harmonic transition-state theory on optB88-vdW//rev-vdW-DF2 run on dissociation step *CHNH → *CH + *NH on the (111) facet of Ir (remark: the same calculation in rev-vdW-DF2 missed its lab check on barriers) finished: log₁₀ of the forward rate constant kf (s⁻¹) at 200 °C = -2.0, log₁₀ of the forward rate constant kf (s⁻¹) at 300 °C = 0.6, log₁₀ of the forward rate constant kf (s⁻¹) at 400 °C = 2.4, log10(k_rev/s⁻¹) at 300 °C, per site at unit coverages = -4.1
harmonic transition-state theory on RPBE//rev-vdW-DF2 run on reaction MoO2(acac)* → MoO(acac)* + O* on Mo(321), acac: acetylacetonate finished: log₁₀ of the forward rate constant kf (s⁻¹) at 200 °C = 11.8, log₁₀ of the forward rate constant kf (s⁻¹) at 300 °C = 12.0, log₁₀ of the forward rate constant kf (s⁻¹) at 400 °C = 12.1, log10(k_rev/s⁻¹) at 300 °C, per site at unit coverages = 3.1
harmonic transition-state theory on RPBE//rev-vdW-DF2 run on dissociation step *CH₃C(O)₂CC(CH₂)O → *CH₃C(O)O + *CH₂C(C)O on the (211) facet of Rh finished: log₁₀ of the forward rate constant kf (s⁻¹) at 200 °C = 8.1, log₁₀ of the forward rate constant kf (s⁻¹) at 300 °C = 9.1, log₁₀ of the forward rate constant kf (s⁻¹) at 400 °C = 9.8, log10(k_rev/s⁻¹) at 300 °C, per site at unit coverages = -12.7
harmonic transition-state theory on optB88-vdW//rev-vdW-DF2 run on Br transfer from adsorbed SiH₂Br to the Si/Ti-terminated C54-TiSi₂(131) surface (unit cell with a < b < c) to give SiH₂* and Br* (remark: the same calculation in rev-vdW-DF2 missed its lab check on barriers) finished: log₁₀ of the forward rate constant kf (s⁻¹) at 200 °C = 12.6, log₁₀ of the forward rate constant kf (s⁻¹) at 300 °C = 12.6, log₁₀ of the forward rate constant kf (s⁻¹) at 400 °C = 12.6, log10(k_rev/s⁻¹) at 300 °C, per site at unit coverages = 4.9